Computed values

Formula & Symmetry & Functional & Remark & ΔH$_{mix}$ relative to CdIn$_{2}$Se$_{4}$ (I-4) and CdGa$_{2}$Se$_{4}$ (I-4) [meV/atom] \\
\hline
CdInGaSe4 & I-4 & HSE03 & doubtful: it includes the strain energy of another functional's geometry & 0.867 \\